titanium(IV) oxide (TiO<sub>2</sub>) (Pnma, #62), neutral O vacancy defect (Vac<sub>O</sub>) (3-fold site), in the oxygen-rich limit, using a cell of 24 atoms by r2SCAN+rVV10 (remark: doubtful: it includes the strain energy of another functional's geometry) => defect formation enthalpy ΔH<sub>f</sub> 5.7 eV
Ga1 In5 Se2 Te4, nanosheet by HSE06@PBE => ionization potential 5.8 eV
Lu1 Mg3 (Pm-3m, #221) by PBE => calculated E<sub>g</sub> 0.0 eV
thallium gallium ditelluride (TlGaTe<sub>2</sub>) (I4/mcm, #140), (100) surface plane, 12.5 Å slab by r2SCAN => electron affinity χ 4.6 eV
wakefieldite (yttrium vanadate) by PBEsol => lattice constant a 7.099 Å, c-axis length 6.234 Å, crystal density 4.310 g cm⁻³, mean NN distance 1.804 Å, shortest interatomic distance 1.708 Å; vs measured: a = 7.123, c = 6.292 Å (zircon type), density = 4.23 g/cm³ (zircon, single crystal)
Cs1 Er1 Se4 (P4/nbm, #125) by MACE-MPA-0 (machine-learned potential) (remark: not the ground state) => mean atomic volume 30 Å³ per atom
NiSi (Pmmn), (100) surface, 8.8 Å film by MACE-MPA-0 (machine-learned potential) (remark: doubtful) => E<sub>surf</sub> 1.7 J m⁻²
Mo1 S2 Se2 Ta1 (P3m1, #156) by PBE (remark: doubtful) => electronic density of states near the Fermi level (within about 0.4 eV) 0.352 states/eV per atom